ordered Ga0.25Al0.75Sb (R3m, #160), (11-20) surface, 10.9 Å film
functional: DFT-HSE06
E_vac − E_VBM: 5.2 eV

ordered GaTe0.5S0.5, ultrathin sheet
functional: DFT-PBE
remark: doubtful
E_vac − E_VBM: 5.5 eV

Bi3SbTe6, neutral point defect V_Te (site 4 of 6) in a sheet, 20-atom cell
functional: DFT-PBE
E_vac − E_VBM: 4.5 eV

zinc-blende cadmium monoxide, (110) surface, 14.6 Å film
functional: PBE+D3(BJ)
E_vac − E_VBM: 5.7 eV